Within optB88-vdW, InGa3Te4 (space group P3m1, no. 156) is found to have a computed minimum direct energy gap of 0.221 eV.

pre-perovskite PbTiO3 (space group I4/m) was studied in HSE06, where its computed minimum direct energy gap equals 3.655 eV.